r²SCAN ΔSCF on r²SCAN+rVV10 geometries gives an O atom (in C4H10O3P; bonded to P, and to Si of the surface) of reacted BuPO3H2 (split into C4H10O3P (on Si) and H (on O)) on dried a-SiO$_{2}$ with strained, exposed Si atoms and 1.4 free OH groups per nm² (coverage 0.69 per nm²) (remark: its lab check passed, but had no case like this; one small patch, and a learned potential made the glass; the surface is metastable, as it has a lower form; other products may be lower) an O 1s binding energy (referenced to the vacuum level of the adsorbate-free surface, calibrated to one measured line) of 538.87 eV, an O 1s binding energy shift relative to the substrate peak of 0.70 eV, an initial-state contribution to the O 1s core-level shift relative to the substrate peak of 0.75 eV and a final-state (screening) contribution to the O 1s binding energy shift from the substrate line of -0.05 eV.
PBEsol ΔSCF on r²SCAN+rVV10 geometries predicts that an O atom (bonded to C, and to Hf of the surface; accepting an H bond from O) of intact adsorbed acetylacetone (enol) on hydroxyl-covered monoclinic HfO$_{2}$($\bar{1}$11) with OH densities of 2.3 nm⁻² (terminal) and 2.3 nm⁻² (bridging) (coverage 0.76 per nm²) (remark: its lab check passed, but had no case like this; at best metastable, as a reacted form is lower; a bond of the surface opens) has an O 1s binding energy (referenced to the vacuum level of the adsorbate-free surface, calibrated to one measured line) of 536.28 eV and an O 1s binding energy shift relative to the substrate peak of 0.93 eV.